Simulation summary

rev-vdW-DF2 run on lead lanthanum niobium oxide (Pb2LaNbO6) in Pmm2 finished: electron band mass = 0.41 m0
GLLB-SC run on TiSiC2 in P3m1, lattice fixed to that of ZrSiC2 finished: electron band mass = 0.88 m0
DFT (PBEsol) run on Ca2H3PO6 in P-62m, +3.6% [0001] uniaxial strain finished: electron band mass = 0.50 m0
DFT (LDA) run on ordered ZnGe0.25Si0.75N2 in P-4, biaxially strained by -0.8% in the (110) plane finished: electron band mass = 0.32 m0
rSCAN run on orthorhombic GeS in Pnma, +2% biaxial strain in the (100) plane finished: electron band mass = 0.30 m0
DFT (r2SCAN) run on In2AlAs2Sb in Imm2 finished: electron band mass = 0.04 m0
DFT (PBE) run on ordered K0.5Na0.5NbO3 in R3m, under +3.6% shear between [0001] and [1-100] finished: electron band mass = 0.64 m0
DFT (PBE) run on baddeleyite-type HfO2, under +3.6% shear between [001] and [010] finished: electron band mass = 1.47 m0
DFT (PBE) run on Ba2SrZr3O9 in Pmm2 finished: electron band mass = 0.52 m0
DFT (PBE) run on thallium zinc zirconium sulfide (Tl2ZnZrS4) in C2/m (remark: doubtful) finished: electron band mass = 0.71 m0
DFT (r2SCAN) run on ordered Hf0.5Ti0.5O2 in Pmmm, uniaxial ε_[100] = -3.6%, ε_⊥ = 0 (remark: doubtful) finished: electron band mass = 0.86 m0
DFT (LDA) run on MgZn4S4Se in R3m finished: electron band mass = 0.17 m0